Simulation summary

compound	space group	system	method	remark	γ_surf [J m⁻²]
RaN2(010) surface	No. 15	4.5 Å thin film	DFT-PBEsol	-	0.68
Cd4ZnSe2Te3	R3m	(11-20) surface, 6.6 Å film	DFT-r2SCAN	-	0.31
RhGeO4(100) surface	No. 65	12.6 Å thin film	DFT-r2SCAN	-	1.12
magnesium pyrovanadate (Mg2V2O7)	No. 12	(110) facet, 10.1 Å thin film	r2SCAN+D3(BJ)	-	0.81
sodium nickelate (NaNiO2)	No. 14	(010) facet, 6.0 Å thin film	MACE-MPA-0 (machine-learned potential)	-	1.20
Ca3Pt2In3(10-10) surface	No. 189	12.7 Å thin film	DFT-HSE06	doubtful: it includes the strain energy of another functional's geometry	0.85
BeCd3Te4(100) surface	No. 121	12.5 Å thin film	DFT-r2SCAN	-	0.73
TiTe4(110) surface	No. 124	13.7 Å thin film	DFT-PBEsol	-	0.28
SrRuFeGe2(100) surface	No. 119	6.1 Å thin film	DFT-HSE06	doubtful: it includes the strain energy of another functional's geometry	1.19
MgZrZn2	P4/mmm	(110) surface, 4.4 Å film	DFT-HSE06	doubtful: it includes the strain energy of another functional's geometry	1.19
Ba3IrC3N3	P63/m	(0001) surface, 8.6 Å film	DFT (LDA)	doubtful: it includes the strain energy of another functional's geometry	0.76
CaCuAs(10-10) surface	No. 189	5.8 Å thin film	DFT (LDA)	doubtful: it includes the strain energy of another functional's geometry	1.23
Cs2OsCl5Br(100) surface	No. 107	14.6 Å thin film	DFT-PBEsol	-	0.11
WPd4(001) surface	No. 87	9.6 Å thin film	HISS+SOC	doubtful: it includes the strain energy of another functional's geometry	2.18
Mg2Rh2Al	P4/mbm	(100) surface, 12.6 Å film	DFT-HSE06	doubtful: it includes the strain energy of another functional's geometry	1.90
InBiO4(100) surface	No. 65	10.2 Å thin film	MACE-MPA-0 (machine-learned potential)	-	0.95